Calculated properties

## gas-phase ligand exchange Ir(acac)(CO)2 + Zn(C2H5)2 → Ir(C2H5)(CO)2 + Zn(C2H5)(acac), acac: acetylacetonate
PBE0-D3(BJ) on a saddle from the learned potential OrbMol-v2 results
remark: not checked against measurements; DFT didn't confirm this saddle
electronic energy change from the separated reactants to the transition structure on the singlet potential energy surface: -18.8 kJ mol⁻¹